Calculated properties

We ran DFT-r2SCAN on AlAuSrZn2 [I4mm] and found that its EFG tensor eigenvalue V_zz for Au is -6.51 ×10²¹ V/m² and its EFG asymmetry (Au) is 0.00.
When Nb on the Ti site in Ba4O10Ti3 [Fmm2] (lattice site 4a (0 0 0.49), growth environment most favourable for its incorporation) is calculated with r2SCAN with HSE06 band edges (remark: further charges may be stable), the formation energy (E_F = E_g/2) is -1.38 eV.
We ran DFT-r2SCAN on AgAuBa4 [P4/mmm] and found that its mean atoms-in-molecules (AIM) charge on Ba is 0.97 e, its mean atoms-in-molecules (AIM) charge on Ag is -1.77 e and its mean atoms-in-molecules (AIM) charge on Au is -2.11 e.
We ran r2SCAN+rVV10 on ordered ZnTe0.8Se0.2 [P3m1] and found that its phonon free energy F_ph(200 K) is -7 meV per atom.
When the 193Ir Mössbauer parameters of BIrRu2Y [P4/mmm] is calculated with DFT-r2SCAN, the iridium quadrupole splitting Δ is -3.78 mm/s, the EFG tensor eigenvalue V_zz for Ir is -24.5 ×10²¹ V/m² and the EFG asymmetry (Ir) is 0.00.
When an O self-interstitial in Al2Ge2O7 [C2/c] is calculated with r2SCAN with HSE06 band edges, the unpaired electron number in the q = +2 state is 2.
When the 193Ir Mössbauer parameters of IrLaNi2 [R-3m] is calculated with DFT-r2SCAN, the iridium quadrupole splitting Δ is 2.64 mm/s, the EFG tensor eigenvalue V_zz for Ir is 17.1 ×10²¹ V/m² and the EFG asymmetry (Ir) is 0.00.
We ran DFT-r2SCAN on CsS8V4 [C2] and found that its average QTAIM atomic volume of Cs is 39.2 Å³, its average QTAIM atomic volume of V is 8.9 Å³ and its average QTAIM atomic volume of S is 26.4 Å³.